Computed values

- NaYTeSe (R3m): r²SCAN+rVV10 shifted to the HSE06 gap refractive index at 589 nm (E ⊥ c) 2.82, refractive index at 589 nm for light polarized along c 2.56